Simulation summary

According to SevenNet-0+D3(BJ) (machine-learned potential), C6H6N2O4Se in Cc has a lowest optical phonon at the zone centre (negative if imaginary) of 29.14 cm⁻¹.

At the GGA-PBEsol level, tetragonal intermetallic WFe2Ni in P4/mmm shows a lowest optical phonon at the zone centre (negative if imaginary) of 156.9 cm⁻¹.

According to r2SCAN meta-GGA, trigonal gold scandium selenide AuScSe2 in P3m1 has a lowest optical phonon at the zone centre (negative if imaginary) of -47.13 cm⁻¹.

According to GGA-PBEsol, tetragonal magnesium tin sulfide Mg2SnS4 in I-42m has a lowest optical phonon at the zone centre (negative if imaginary) of 99.13 cm⁻¹, a mean electronic relative permittivity of 4.766, a long-wavelength refractive index (mean over directions) of 2.183 and a birefringence (extraordinary less ordinary index) of 0.055.

At the GGA-PBEsol level, orthorhombic ordered Si0.5Ge0.5O2 in Cmmm shows a lowest optical phonon at the zone centre (negative if imaginary) of 181.6 cm⁻¹.

At the PET-OMat-S (machine-learned potential) level, Ni8AgIn3 in P-6m2 shows a lowest optical phonon at the zone centre (negative if imaginary) of -72.77 cm⁻¹.

At the PET-OMat-S (machine-learned potential) level, tetragonal intermetallic LaPtNiIn2 in P4/nmm shows a lowest optical phonon at the zone centre (negative if imaginary) of -63.17 cm⁻¹.

According to PET-MAD-S 1.6 (machine-learned potential), orthorhombic ordered Ge0.25Sn0.75Te0.25Se0.75 in Amm2 has a lowest optical phonon at the zone centre (negative if imaginary) of -91.32 cm⁻¹.